First-principles data

[SevenNet-l3i5 (machine-learned potential)] RbLi2SbCl6 [R-3]: lowest Γ-point phonon frequency excluding acoustic modes (imaginary reported as negative) = 45.78 cm-1